DFT results

* Ni<sub>2</sub>Co<sub>3</sub>Te<sub>3</sub>O<sub>16</sub> in Cm: r²SCAN+U onset of opposite-spin states below the top of the valence band 0.11 eV, opposite-spin conduction band edge above the CBM 0.29 eV